compound  space group  system  theory  remark  surface energy [J/m2]
CaNiGe(100)  P4/nmm, #129  8.3 Å film  HISS  doubtful: it includes the strain energy of another functional's geometry  0.9
HgZnSeTe  Pmn21  (100) surface, 4.3 Å film  LDA  -  0.3
MgCd2S3(010)  Cmc2_1, #36  7.1 Å film  HSE06  -  0.4
TaNbNi(110)  Fmmm, #69  8.4 Å film  PET-OMat-S (machine-learned potential)  -  2.5
Y3RhGa3Sn2(10-10)  P-62m, #189  18.6 Å film  PET-MAD-S 1.6 (machine-learned potential)  -  1.0
BaMgAg  Pnma  (001) surface, 4.5 Å film  r2SCAN+SOC  doubtful: it includes the strain energy of another functional's geometry  0.5
Ga4AlAs5  I-4  (100) surface, 9.0 Å film  PBEsol  -  1.0
CeRuSn  C2/m  (010) surface, 9.5 Å film  HSE06  doubtful: it includes the strain energy of another functional's geometry  1.2
TaPt2Se3Te3(010)  Cm, #8  5.8 Å film  MACE-MPA-0 (machine-learned potential)  -  0.5
ErCu2Si2(100)  I4/mmm, #139  7.8 Å film  PET-OMat-S (machine-learned potential)  -  1.6
LiRuO3(001)  P2_1/m, #11  21.3 Å film  r2SCAN+rVV10  -  1.1
PdCu2Sn2(11-20)  P-6m2, #187  4.4 Å film  HSE06  doubtful: it includes the strain energy of another functional's geometry  0.7
VGaO3  Cmcm  (010) surface, 18.1 Å film  optB88-vdW  not the ground state; doubtful: it includes the strain energy of another functional's geometry  1.2
Ag2In  Pnma  (010) surface, 8.4 Å film  MS1  doubtful: it includes the strain energy of another functional's geometry  0.8
Ba2SnBi2  Immm  (001) surface, 15.3 Å film  PBEsol  -  0.7
Ba5Bi2O2(010)  C2/m, #12  5.5 Å film  PBEsol+D3  doubtful: it includes the strain energy of another functional's geometry  0.6
B-Ta2O5(001)  C2/c, #15  8.0 Å film  PET-OMAD-S (machine-learned potential)  -  1.6
CaZrO3  R3c  (11-20) surface, 8.4 Å film  MS1  doubtful: it includes the strain energy of another functional's geometry  1.2
Ta2Ru5As(100)  Pbam, #55  10.8 Å film  r2SCAN+D3(BJ)-ATM  -  3.0
TiNbRu3Al  Amm2  (010) surface, 6.4 Å film  rMS-RPBEl  doubtful: it includes the strain energy of another functional's geometry  2.7
TiTaW2(110)  F-43m, #216  4.5 Å film  N12  doubtful: it includes the strain energy of another functional's geometry  2.8
Au3Ag2In2(110)  C2/m, #12  7.6 Å film  SOGGA  doubtful: it includes the strain energy of another functional's geometry  1.1
Cs2GeI4(100)  I4/mmm, #139  8.7 Å film  PBEsol  -  0.2
Sc2MoMn(110)  P4mm, #99  6.4 Å film  HISS  doubtful: it includes the strain energy of another functional's geometry  1.9
HfAuN(010)  Pmmn, #59  10.1 Å film  r2SCAN  -  1.5
YNi2Ge(10-10)  P6_3/mmc, #194  7.0 Å film  r2SCAN  -  2.0
V5Se4  I4/m  (110) surface, 19.5 Å film  PBEsol  -  0.7
Pb3Se2Te(11-20)  P-3m1, #164  8.8 Å film  r2SCAN+rVV10  doubtful: it includes the strain energy of another functional's geometry  0.4
ScSbO4  P21/c  (001) surface, 5.3 Å film  LDA  doubtful: it includes the strain energy of another functional's geometry  1.6
rock-salt NaH(001)  -  7.2 Å film  PBEsol  -  0.2
MoPd5  Cmmm  (010) surface, 5.8 Å film  PBEsol  -  1.7
CoPTe(001)  P2_13, #198  11.5 Å film  PBEsol  -  1.0